Formula, Space group, Case, Functional, Remark, Theoretical band gap [eV], experiment
Ge3Pt4Si, I4mm, using the Ni4SiGe3 cell parameters, GGA-PBE, -, 0.0, -
Ga2Te3, R-3m, -, LDA, -, 0.0, "Ga2Te3 (defect zincblende, F-43m): band gap = 1.35 eV"
SnGe, Imm2, +2% uniaxial strain along [010], SCAN, -, 0.0, -
GeNiSiZr, Pm, -, r²SCAN, -, 0.0, -
zinc-blende AlAs, F-43m, "(001) biaxial strain, ε = +0.75%", r²SCAN, -, 1.7, unstrained AlAs (F-43m): band gap = 2.16 eV (298 K)
CNNbTa, R3m, "(0001) biaxial strain, ε = -1%", GGA-PBEsol, -, 0.0, -
GeSiO4, Cmmm, -, HSE06@PBE, -, 5.0, -
CdO2Zn, P3m1, "(0001) biaxial strain, ε = -1%", HSE, -, 1.4, -
GeSi, P3m1, "ε_[0001] = -1%, uniaxial", GW (G0W0 from PBE), -, 0.8, "Si0.5Ge0.5 (alloy, amorphous): optical gap = 1.43 eV (film, hydrogenated a-Si,Ge:H, about 50 at.% Ge, magnetron sputtered, Tauc plot)"
AlIn2P2Sb, I-4m2, -, HSE, -, 1.0, -
O5SnW, I4mm, -, GGA-PBE, -, 1.8, -
AgAl6Cu, P4/mmm, "(001) biaxial strain, ε = +0.8%", LDA, -, 0.0, -
AgI2Rb, P-3m1, pressurized to 1 GPa, HSE, -, 3.5, -
Cl2INa3, P-3m1, "(0001) biaxial strain, ε = +0.8%", GW (G0W0 from LDA), -, 5.1, -
SnTiSi2O8, I-4m2, -, HSE, -, 4.5, -
Cd7Ge, P4/mmm, -, RPBE, -, 0.0, -
AlGa4In2ScSe12, P1, "(010) biaxial strain, ε = -1.5%", GGA-PBE, -, 0.7, -
C2InV, P3m1, "ε_[0001] = +1%, uniaxial", GGA-PBEsol, -, 0.0, -
γ-AgI, -, "+3% (001) biaxial strain, out-of-plane dimension fixed", GW (G0W0 from PBE), -, 2.4, "unstrained AgI (zincblende, F-43m): band gap = 2.8 eV"
GeSb4SnTe8, -, ultrathin sheet, HSE, -, 0.8, -
Cd3HgZn2Se6, P3m1, +1.5% biaxial strain in the (0001) plane, SCAN, -, 0.4, -
SnSi5C6, P3m1, "+2% uniaxial strain along [0001], other dimensions held", HSE06@PBE, -, 1.7, -
CuNiZn4, P6/mmm, -, GGA-PBEsol, -, 0.0, -
MoReTe4, Cm, -, optB88-vdW, doubtful: it relaxed to a cell whose proportions differ from the given one's by over 8%, 0.0, -